Computed values

Crystal  Space group  Method  Remark  Formation energy [eV per atom]
Ag3Y6Al2In  Immm  PET-OMat-S (machine-learned potential)  -  -0.40
Al7As2P2Sb3  I-4m2  r2SCAN meta-GGA  -  -0.45
Au2CdS3SeSn  Cm  HSE06 hybrid DFT  -  -0.29
HfMoTaW  P4mm  r2SCAN meta-GGA  -  0.00
Mg6HfO8  Fm-3m  HSE06 hybrid DFT  -  -2.85
InAlSe3  C2/m  r2SCAN+D3(BJ)  -  -0.76
BeZnGeTe4  I-4  PET-MAD-S 1.6 (machine-learned potential)  -  -0.31
CoAg4Sn  C2/m  PET-OMat-S (machine-learned potential)  -  0.17
ordered Ta2W0.5Mo0.5Pt  Amm2  PET-OMAD-S (machine-learned potential)  -  -0.34
CNTa2  Cmc21  r2SCAN meta-GGA  -  -0.84
As2Mg  P21/m  HSE06 hybrid DFT  doubtful: it includes the strain energy of another functional's geometry  -0.23
Pb3S2Se2Zn  Pmm2  PET-OMAD-S (machine-learned potential)  -  -0.46